Calculated properties

- TaPt [Pmma]: PBE heat of formation -0.62 eV per atom